Simulation summary

| crystal | case | theory | remark | 33S isotropic hyperfine interaction at the main spin-bearing atom, charge state +5 [MHz] |
|---|---|---|---|---|
| oxygen vacancy with incorporated sulfur near the interface between amorphous HfO₂ and the amorphous In₂O₃ beneath it | 2.4 Å deep in a-In₂O₃, measured from interface 1 | HSE06 hybrid DFT | one site in one model; the passivant doesn't stay bonded at the defect; this method missed its lab check | 21.4 |